Computed values

[RPBE] Y₂Mg₂Si₂Te (space group P6₃/mmc), (0001)-oriented surface: RPBE-calculated nitrogen adsorption energy ΔE_N* = 0.61 eV
[RPBE] ZrRe4Ge2 (space group P42/mnm) (remark: −0.53 eV on another face): RPBE-calculated nitrogen adsorption energy ΔE_N* = -1.14 eV
[RPBE] Sc₂MgMn₂Ni₂Cu₂Sb₅ (space group R3m), (0001)-oriented surface: RPBE-calculated nitrogen adsorption energy ΔE_N* = 0.43 eV
[RPBE] ScTaMn₂Ni₈ (space group P-4m2), (100)-oriented surface: RPBE-calculated nitrogen adsorption energy ΔE_N* = -0.95 eV